MnAsS4 [C2/m] | r2SCAN+rVV10 | computed band-gap energy 0.00 eV
C19H18FNO [P21] | hybrid DFT (HSE06) | computed band-gap energy 4.36 eV
NiPd2Pt9 [P4/mmm] | hybrid DFT (HSE06) | computed band-gap energy 0.00 eV
AuZr6N4 [Cmcm] | hybrid DFT (HSE06) | computed band-gap energy 0.00 eV